{"compound": "TiAu2", "space_group": "I4/mmm", "system": "(001) surface, 16.9 Å film", "method": "LDA", "total magnetic moment per atom [μB per atom]": 0.00}
{"compound": "Gd-Co-Ni compound GdCo4Ni", "space_group": "Cmmm, no. 65", "method": "WC", "total magnetic moment per atom [μB per atom]": 2.13}
{"compound": "titanium iridium bromide (TiIrBr6)", "space_group": "C2, no. 5", "system": "atomically thin sheet, layer number N = 1", "method": "LDA", "total magnetic moment per atom [μB per atom]": 0.12}
{"compound": "vanadium tin sulfide (VSnS4)", "space_group": "C2/m, no. 12", "method": "PBE+D3(BJ)", "total magnetic moment per atom [μB per atom]": 0.12}